Calculated properties

Calculations on RbO2 (space group I4/mmm, tetragonal) with r²SCAN+rVV10 yield a maximum local magnetic moment of 0.31 Bohr magnetons, a μ_0M of 0.00 T, an absolute DOS spin polarization at E_F of 0.00 % and a ferromagnetic stabilization energy relative to the lowest competing magnetic order of -6 meV per magnetic atom.
Calculations on pyrite-type ZnSe2 with r²SCAN+rVV10 yield a ΔE_f of -0.45 eV per atom.
Calculations on Rb3Ag (space group P21/m, monoclinic) (wavelength: 633, thickness: 10) with r²SCAN, from the optical spectrum yield a conduction-electron plasma energy of 2.57 eV.
Calculations on norbergite-type Al3BO6 with HSE06 yield a computed minimum direct band gap of 7.75 eV.